Computed values

According to r2SCAN meta-GGA, AgZnInSeS2 (space group P1) has a maximum phonon frequency at Γ (simulation cell) of 342.6 1/cm and a formation energy referenced to the Cm phases of AgZnInS3 and AgZnInSe3 of 3.722 meV/atom.
At the optB88-vdW level, W2SnS4Se2 (space group P3m1) (remark: doubtful: it includes the strain energy of another functional's geometry) shows a formation energy from the elements of -0.54 eV/atom.